Computed values

Cu2O(100) with a bridging OH density of 5.6 nm⁻², as a model of the native oxide on Cu, reaction [C4H9S]* + MoCl5 → Cl* + [C4H9S]MoCl4 at a full inhibitor layer of butanethiol (bound by BuSH + OH* → C4H9S* + H2O; 5.6 per nm²), less one molecule per cell,, at a gas pressure of 10 Pa, in a 1.43 nm² simulation cell by transition-state theory on r2SCAN+rVV10 (remark: not checked against measurements; from a constrained structure, not a true saddle; the products lie above the transition state; with estimated vibrations) → log10(net TOF / s⁻¹) at 250 °C, without competing reactions 1.4, log10(net TOF / s⁻¹) at 400 °C, without competing reactions 2.6, log10(net TOF / s⁻¹) at 550 °C, without competing reactions 1.9
InGaZnO4 (amorphous, low density, 5.24 g/cm³), O atom (neighbours Zn at 1.93 Å (which has 3 O), Zn at 1.97 Å (4 O), In at 2.11 Å (5 O), Zn at 2.26 Å (4 O); 3.2 Å from the defect) at interstitial H (charge -1; as H on metal; nearest metals Zn at 1.7 Å, Zn at 1.8 Å, In at 3.1 Å, In at 3.4 Å and Zn at 3.7 Å) by r²SCAN (remark: not checked against measurements; a learned potential made the glass; the structure isn't a minimum in HSE06; usually not the lowest form at this charge; includes a lasting rearrangement of the glass; without the cell's charged background, about 0.2 eV higher per unit of positive charge; with the core hole its sign may differ) → initial-state O 1s core-level shift (CLS) from the mean O binding energy in the defect-free film 0.03 eV, initial-state contribution to the O 1s binding energy shift, referenced to the same atom with no defect present 0.62 eV
nitrogen substituting for oxygen in amorphous gallium zinc oxide with Ga:Zn = 1:5, relative to half a molecule each of N2 and O2, electron chemical potential at the CBM, O site with original nearest neighbours Ga at 1.82, 1.84 Å and Zn at 1.98 Å by HISS (remark: a learned potential made the glass; not checked against measurements, and a related check on crystals missed; a single hole may be bound too weakly; one site in one model) → defect formation energy, q = 0 4.81 eV
uncovered (110) face of molybdenum, C atom (in C2H5; bonded to 3 H and C, and to Mo of the surface) of reacted GaEt3 (split into C4H10Ga (on Mo) and C2H5 (on Mo)), θ = 0.89 nm⁻² by PBEsol ΔSCF on r2SCAN+rVV10 geometries (remark: its lab check passed, but had no case like this; other products may be lower) → binding energy E_b of the carbon 1s level with respect to the Fermi energy after calibration to one experimental line 285.02 eV
clean RuAl(110), surface Ru atom (bonded to 6 Al and 4 Ru, and to C and O of the adsorbate; 0.1 Å above the adsorbate-free surface's top heavy atom) beside intact adsorbed CF3COOH, θ = 1.00 nm⁻² by PBEsol ΔSCF on r2SCAN+rVV10 geometries (remark: its lab check passed, but had no case like this) → ΔBE(Ru 3d5/2) vs. the substrate peak 0.50 eV
the gas-phase dissociative electron attachment e⁻ + GeFCl2 → GeCl2⁻ + F by B2GP-PLYP-D3(BJ)//ωB97X-D3(BJ) (remark: not checked against measurements) → thermochemical threshold at 0 K 1.73 eV
beta-trisilicon tetranitride, substitutional B on the Si site (B_Si) by r2SCAN with HSE06 band edges (remark: this method missed its lab check) → highest thermodynamically stable charge state 0.00 e, q_min (lowest stable charge state) -1 e
gas-phase dissociative electron attachment e⁻ + IrMeF → IrF⁻ + CH3 by r2SCAN-D4//ωB97X-D3(BJ) (remark: not checked against measurements; a ground state's spin is unsure) → thermochemical threshold at 0 K 0.99 eV
hydrogen-covered 4H-SiC(000-1), reaction CH3(g) + H* → CH4(g) (abstraction by a radical) at a surface C atom, slab model with a 0.98 nm² lateral cell by transition-state theory on r2SCAN+rVV10 (remark: this method missed its lab check on barriers) → log rate (base 10, s⁻¹ per free site) with the gas at 1 Torr as the initial state, at 1100 °C 3.5, log rate (base 10, s⁻¹ per free site) with the gas at 1 Torr as the initial state, at 1350 °C 3.8, log rate (base 10, s⁻¹ per free site) with the gas at 1 Torr as the initial state, at 1600 °C 3.9
amorphous indium gallium zinc oxide with an atomic ratio of In:Ga:Zn = 1:1:4, Zn atom (bonded to 4 O at 1.87 to 2.13 Å) (the higher in coupling of 2 such), quenched sample no. 2, free of defects by r2SCAN with semicore states (remark: such values missed their lab check; a learned potential made the glass; the sign means little, as η is near 1) → ⁶⁷Zn NMR quadrupolar coupling parameter C_Q 28.9 MHz
c-boron monophosphide, Ta interstitial (Ta_i) by DD-RSH-CAM (remark: a lower state may be missing; spin-orbit coupling matters here, and is left out; less sure for a partly filled d or f shell; this method missed its lab check) → (0/1+) donor level above the valence band 1.14 eV, (0/1+) donor level below the conduction band 0.81 eV, (1-/0) acceptor level above the valence band 1.54 eV, (1-/0) acceptor level below the conduction band 0.41 eV
H-covered AlN(0001)-2×2 with N adatoms, reaction In(CH3)3(g) + H* → In(CH3)2* + CH4(g) (exchange with a surface group; the molecule's C atom bonds to the surface group's H atom, and the rest of the molecule stays on the surface) at a surface N adatom, 1.00 nm² cell by ωB97M-V//r2SCAN+rVV10 (remark: not checked against measurements) → E_ads before reaction (negative = bound) -1.08 eV, energy change on going from the separated reactants to the separated products -0.91 eV, energy of reaction from isolated reactants to adsorbed products, before any product desorbs -1.08 eV, product desorption energy 0.17 eV
germanium (100) surface, initially bare with p(2×2) buckled dimers, with 1.6 × 10¹⁴ F atoms/cm² adsorbed, periodic surface cell, 1.28 nm² in area by HSE06//r2SCAN+rVV10 (remark: r2SCAN+rVV10 missed its lab check on level shifts) → valence band maximum of the slab relative to vacuum -5.69 eV, E_CBM − E_vac of the slab -4.84 eV
a-Al2O3 with a surface fluorine concentration of 7.2 at./nm², etch step HBr(g) → Br (on 1 Al) + H (on 1 O) (HBr splitting its H-Br bond, starting over Al and O), simulation box with 1.11 nm² in-plane area by HSE06-D3(BJ)//r2SCAN+rVV10 (remark: a surface atom is also pulled from its site; one patch of a glass that a learned potential made; the surface is metastable, as it has a lower form) → calculated electronic gap of the thin slab model with surface-bound products, counting surface states 4.82 eV
the reaction COOH* → CO2* + H* on Si-terminated Mo5Si3(110) by optB88-vdW//rev-vdW-DF2 (remark: not checked against measurements) → reaction energy with each species adsorbed separately -0.34 eV
[1-10]-tilt symmetric (334) grain boundary in MoSi2 (C11b structure) by LAK + Landauer transport (remark: the same calculation in r2SCAN missed its lab check on pure metals' clean boundaries; sensitive to the cell, as the crystal has few channels) → specific resistance (resistance × area) 19.5 fΩ m², ⟨R⟩, average electron reflection probability 68.7 %, Landauer conductance per unit area 0.03517 ×10¹⁵ S/m²